DFT results

Task: estimate the r2SCAN meta-GGA result for HgZn4S4Se [Imm2].
Answer: calculated energy band gap 1.52 eV